{"formula": "Co2Pt2Cu", "sg": "Imm2", "case": "(010) surface, 3.6 Å film", "xc": "PBEsol", "N(E) within ~0.2 eV of EF [states/eV per atom]": 1.221, "spin polarization ratio near the Fermi energy [%]": -67.44, "highest spin magnetic moment among all atomic sites [μ_B]": 2.017}